Computed values

Crystal & Space group & System & Theory & Remark & Result \\
\hline
(2×1)-reconstructed Ge(100) surface with each dimer atom capped by a single H & - & etch step (*Ge)2(*GeH)Ge(OH) + HF(g) → (*Ge)(*GeH)GeF(OH) + *GeH (HF breaking the Ge-Ge back bond), 1.28 nm² surface cell & r2SCAN+rVV10 & - & ZPE correction to E_a (adsorbed state → TS) -0.14 eV; ZPE correction to the transition-state energy relative to the separated reactants -0.05 eV; zero-point vibrational energy (ZPVE) correction to the pre-reaction adsorption energy 0.09 eV; zero-point energy correction to the reaction energy relative to the separated reactants 0.00 eV \\
dimethylaluminium isopropoxide adsorbed on bare palladium (111) & - & molecular adsorbate, areal density 0.95 nm⁻² & r2SCAN+rVV10 & partly dissociated, with a bond stretched by over 18% & distortion energy of the surface on adsorption 0.10 eV; adsorbate preparation energy 2.55 eV; interaction term of the adsorption energy, with adsorbate and surface in their deformed geometries -5.19 eV; non-local dispersion part of the adsorption energy -0.77 eV \\
SiO2 on the polar faces of 4H-SiC (model 4) & - & C atom (bonded to 1 C at 1.61 Å and 3 Si at 1.89 to 1.94 Å; 1.3 Å from the defect's centre; 1.2 Å into the 4H-SiC from the interface at the Si face (0001) of 4H-SiC) at a regular C-C bond with added 2 H (charge 0; 0.6 Å into the 4H-SiC from the interface at the Si face (0001) of 4H-SiC) in a stack & HSE06 ΔSCF & atoms' shifts narrowly missed their lab check; one small model of the interface; the named bond stays whole, and another breaks & C 1s binding energy minus its average over interior sites of the 4H-SiC without the defect 0.73 eV \\
low-density amorphous InGaZnO4 (5.24 g/cm³) & - & In atom (neighbours O at 2.13, 2.14, 2.19 and 2.26 Å; nearest metal Zn at 2.84 Å; 2.88 Å from the defect) with the most spin in its sphere at an O vacancy holding one H (charge 0; as H on metal; the missing O was bonded to 2 In and 1 Ga; nearest metals Ga at 2.0 Å, In at 2.3 Å, In at 2.9 Å, Ga at 3.0 Å and In at 3.5 Å) & HSE06 on r2SCAN geometries & not checked against measurements; a learned potential made the glass; it may ionize in a larger cell; this method's Ga and In couplings were 30 to 70% too small in two measured radicals; the isotropic part lacks core polarization; this form is never the stable one in HSE06 & Fermi contact term for ¹¹⁵In 5066 MHz; principal ¹¹⁵In hyperfine coupling constant of least magnitude 4978 MHz; principal hyperfine parameter A_ii of ¹¹⁵In (second largest in magnitude) 4986 MHz; principal hyperfine parameter A_ii of ¹¹⁵In (largest in magnitude) 5233 MHz \\
C2H4 on the Al/Rh-terminated (110) surface of RhAl at an initial AlCl coverage of 5.9 nm⁻² & - & surface cell area 1.01 nm² & rev-vdW-DF2 & - & closest C(ads)–Rh(surf) contact 2.22 Å; length of the C–H bond in the adsorbed state 1.09 Å; C-C bond length of the adsorbed species 1.41 Å \\
gas-phase reaction Ti(CH3)Cl3 + N2H4 → Ti(NH2NH)Cl3 + CH4 & - & - & r2SCAN-D4//ωB97X-D3(BJ) & the same calculation in ωB97M-V missed its lab check on transition metals' reaction enthalpies & enthalpy of reaction at 298 K -164.0 kJ/mol \\
reaction Rh(EtCp)(cod)* → Rh(cyclo[C(CHCH3)CHCHCHCH])(cod)* + H* on Rh(111) precovered with 5.7 CO per nm² & - & 1.57 nm² cell, cod: 1,5-cyclooctadiene & rev-vdW-DF2 & - & C–H distance in the transition state, breaking bond 1.45 Å; magnitude of the imaginary vibrational wavenumber at the saddle point, slab kept rigid 828 1/cm; transition-state net Bader charge of the adsorbate 0.57 e; ZPE correction to the forward barrier -0.12 eV \\
the gas-phase dissociation SnH2(NMe2)⁺ → SnH2 + NMe2⁺ (rearranged) & - & - & ωB97M-V//ωB97X-D3(BJ) & not checked against measurements & D(0 K) 0.66 eV \\
amorphous In-Ga-Zn oxide (In:Ga:Zn = 5:1:6) & - & In atom (bonded to 5 O; to 6 O without the defect; 2.65 Å from the defect) at an O vacancy (charge 0; the missing O was bonded to 1 In, 1 Ga and 2 Zn; nearest metals Ga at 1.4 Å, Zn at 1.6 Å, Zn at 1.7 Å, In at 2.7 Å and Zn at 3.3 Å) & HSE06 on r2SCAN geometries & such values missed their lab check, which had only other elements; a learned potential made the glass & ¹¹⁵In quadrupole coupling C_Q (eQV_zz/h) 191 MHz \\
reaction Ir(EtCp)(chd)(g) + 1/12 CH3OH(g) → Ir(s) + 13/6 chd(g) + 1/12 CO(g) & - & chd: 1,3-cyclohexadiene & CCSD(T) with measured sublimation enthalpies & - & ΔH_298K for the reaction 0.66 eV \\
wurtzite aluminium nitride & P63mc & complex formed by yttrium at the aluminum position and a nitrogen self-interstitial, charge +1, spin 1, about C1 symmetry, nucleus: Al with 4 N at 1.84 to 1.88 Å, 2.75 Å from the atom with the most spin & HSE06 & - & quadrupole coupling constant C_Q(²⁷Al) 13.4 MHz; asymmetry parameter of the electric-field-gradient (EFG) tensor 0.27; Voronoi spin population of the atom 0.041 electrons; N_s↑ − N_s↓ in the atom's PAW sphere 0.007 electrons; PAW-sphere p spin population of the atom 0.020 electrons; N_d↑ − N_d↓ in the atom's PAW sphere 0.012 electrons \\
shorted MIM capacitor with a wurtzite Al0.67Sc0.33N(0001) dielectric and Pt(111) electrodes & - & 8 cation planes, ordered alloy with zigzag minority-cation chains, fcc Pt in-plane strained to the film, abrupt interfaces and one domain, metal atoms of the top electrode's first plane replaced by W, polarization pointing into the film from the top interface & TASK on r2SCAN+rVV10 geometries & the same calculation in HSE06 missed its lab check & electron Schottky barrier height with polarization pointing away from the interface 0.99 eV; electron barrier Φ_e at the interface with positive bound polarization charge 2.77 eV; hole Schottky barrier height with polarization pointing away from the interface 3.07 eV; hole Schottky barrier height with polarization pointing toward the interface 1.29 eV \\
hydroxylated α-Al2O3(0001) (15.3 bridging OH/nm²) & - & band of the C-O stretch of CO bonded to Ru (the higher in wavenumber of 2 such; one mode per cell) at the reacting site after the step Ru(chd)(CO)3 → Ru(chd)(CO)2* + CO (chd = 1,3-cyclohexadiene), cell area 1.4 nm² & PBEsol & the product may have lower forms & mean bond distance of the stretching bonds 1.166 Å \\
amorphous InGaO_x (In/Ga = 1/5) & - & Ga atom (bonded to 4 O; 3.66 Å from the defect) at an O vacancy (charge +2; the missing O was bonded to 3 Ga; nearest metals Ga at 1.6 Å, Ga at 2.4 Å, Ga at 3.1 Å, In at 3.3 Å and Ga at 3.6 Å) & r²SCAN & not checked against measurements; a learned potential made the glass; includes a lasting rearrangement of the glass; without the cell's charged background, about 0.2 eV higher per unit of positive charge; with the core hole its sign may differ & initial-state Ga 1s core-level shift (CLS) from the mean Ga binding energy in the defect-free film 0.32 eV; Ga 1s binding energy shift without final-state effects, relative to the same atom in the absence of the defect -0.08 eV \\
Ru & P63/mmc & Mo-N pair (Mo on Ru's site and interstitial N), 96-site supercell, 4.28 Å apart, sharing 1 host neighbour, N beside 6 Ru & r²SCAN & - & d_min(N-Ru) 1.99 Å \\
GaS/CuBiP2S6 heterostructure (monolayer on polar monolayer) & - & √3×√3 supercell stacked on 1×1 with a 30° rotation, lattice mismatch taken up by the polar layer, whose dipole points away from the GaS on its side without Cu & rev-vdW-DF2 & not checked against measurements; this method probably binds layers somewhat too strongly & interlayer BE 16.13 meV Å⁻² \\
2H-WSe2:Cl (P63/mmc, [Cl] = 6.7×10²⁰ cm⁻³, 2.08% of Se sites) & - & non-SOC calculation, bulk layered phase, ordered array of charge-neutral dopants, undoped lattice constants from r2SCAN+rVV10 & r2SCAN on r2SCAN+rVV10 geometries & not checked against measurements & change in VBM energy due to doping, with the host atom cores as reference -0.026 eV; remaining spectral weight at the top of the valence band 99 %; Cl-projected weight of the valence-band edge 0.2 %; energy shift of the bottom of the conduction band on doping, with the cores of the host atoms lined up -0.060 eV; Bloch character retained by the conduction band edge 95 %; CBM weight on Cl 1.6 % \\
subsurface N interstitial in NiSi(010) (Ni/Si termination) & - & cell convention b < a < c, N, 1.7 nm⁻², most stable site located 2.15–4.3 Å under the surface & r2SCAN+rVV10 on rescaled rev-vdW-DF2 geometries & the same calculation in rev-vdW-DF2 missed its lab check on pure metals; run without spin, though it may be magnetic & N absorption energy E_abs referenced to gas-phase NH3 − 3/2 H2 (negative values are exothermic) 2.53 eV; E_rel with respect to N_ads 2.77 eV \\
gaseous In(OH) & - & name: hydroxoindium & binary-encounter-Bethe (BEB) theory on G0W0 levels//ωB97X-D3(BJ) & not checked against measurements & total electron-impact ionization cross section Q_ion(70 eV) 6.72 Å²; total electron-impact ionization cross section Q_ion(100 eV) 6.71 Å²; total electron-impact ionization cross section Q_ion(200 eV) 5.68 Å²; total electron-impact ionization cross section Q_ion(500 eV) 3.58 Å²; total electron-impact ionization cross section Q_ion(1000 eV) 2.25 Å² \\
α-cristobalite SiO2(101) with a single-silanol density of 4.9 nm⁻² & - & reaction Sn-O-H* + InMe3 → Sn-O-InMe2* + CH4 (next cycle's ligand exchange; following O-H* + SnCl4 → O-SnCl3* + HCl and then O-SnCl3* + H2O → O-SnCl2(OH)* + HCl and then O-SnCl2(OH)* + H2O → O-SnCl(OH)2* + HCl and then O-SnCl(OH)2* + H2O → O-Sn(OH)3* + HCl; the grafted Sn is bonded to one O and one OH of the surface), 1.63 nm² supercell & RPBE//r2SCAN+rVV10 & r2SCAN+rVV10 missed its lab check on barriers; other bonds change too; the starting surface has a lower form & intrinsic activation energy (adsorbed state to transition state) 0.49 eV; transition state energy E_TS referenced to the non-interacting reactants 0.65 eV; reverse activation energy relative to the adsorbed products 1.69 eV; overall barrier E_b (biggest climb from any state to a downstream state, up to and including desorption) 0.65 eV \\
ordered Hf0.5Zr0.5O2 & Pc & nitrogen in an interstitial position, total spin moment of 0 μB in the -1 charge state and 1 μB in the -2 charge state & DD-r2SCAN & one charge is never the lowest (negative U); the host also self-traps holes; from an extrapolated curve; such barriers missed their lab check, and real ones can be far lower & hole capture barrier from Marcus theory (initial charge state -2) 0.15 eV \\
gaseous Sr(C13H23)2(thf) (C13H23 has SMILES C=C(C=C([CH2-])C(C)(C)C)C(C)(C)C) & - & from the solid, SG P-1, 4 formula units in the primitive cell & rev-vdW-DF2 & - & permanent dipole moment 5.15 D; mean Sr–O bond distance 2.570 Å; mean Sr–C bond distance 2.870 Å \\
fluorinated monoclinic HfO2(-111), with 18.3 F per nm² & - & N atom (bonded to 2 C and Si, and to Hf of the surface; one of 2 alike) of intact adsorbed SiH(NMe2)3, coverage 0.76 per nm² & r2SCAN ΔSCF on r2SCAN+rVV10 geometries & its lab check passed, but had no case like this; the surface is metastable, as it has a lower form; a bond of the surface opens & N 1s binding energy (referenced to the vacuum level of the adsorbate-free surface, calibrated to one measured line) 406.60 eV \\
amorphous ZrO2 & - & reaction Zr-O + H2S → Zr-SH + H-O of one molecule with one Zr-O bond, at one 2.04 Å bond picked as typical, with the attacked Zr bonded to 6 O, and the leaving O to 3 Zr at angles of 106° and 142° to the bond & r2SCAN+rVV10 & barely checked against measurements; a learned potential made the glass; other bonds change too; probably about 0.2 eV too low, to judge by coupled cluster on molecules; the search is unsure in glasses with a metal; the attacked bond doesn't fully break & TS energy (relative to the isolated molecule and bare glass) 2.85 eV; E_TS − E(lowest state of the molecule beside the bond) 0.69 eV \\